DFT results

Calculations on a neutral Mg vacancy defect (v_Mg) (14-fold site) in ordered Ba0.75Sr0.25Mg in No. 123 (32 atoms/cell) with WC yield a near-Fermi-level density of states (DOS, window half-width ≈ 0.4 eV) of 0.907 states/eV per atom.